Computed values

r2SCAN run on Sr2Cu3O5(1 1 1) (Cmmm) finished: ionization potential = 4.38 eV
r2SCAN run on Er4OsBr4(1 1 0) (C2/c) (remark: 4f levels left out) finished: ionization potential = 3.25 eV
r²SCAN+rVV10 run on InAsTe3 (P21/c), (001) surface finished: ionization potential = 5.02 eV
r2SCAN run on Cu8GeS6(0 1 0) (Pmn21) finished: ionization potential = 5.29 eV